First-principles data

crystal	space group	measured	theory	remark	result
orthorhombic ScGdO₃	-	density = 6.638 g/cm³ (perovskite, from unit-cell volume)	r2SCAN	-	density ρ 6.64 g/cm³; energy relative to the most stable decomposition products -6 meV per atom; cohesive energy 7.11 eV per atom
V₂CdO₆	C2/m, #12	-	HSE06	-	magnetic moment 0.0 μB/atom
SnGa₅Sb₃Te	P1, #1	-	r2SCAN+rVV10	-	shear modulus G 31 GPa; Young's modulus 78 GPa
CaDy4Zn5	P4/mmm	-	r2SCAN	4f moments left out	magnetic moment 0.0 μB/atom